Computed values

GGA-PBEsol gives a (100) film of AuAl (about 13 Å thick, with Pb for the outermost Al) a work function of 4.06 eV.
r²SCAN gives monoclinic CoAl6(100) (C2/m) (4.3 Å slab) a work function of 4.33 eV.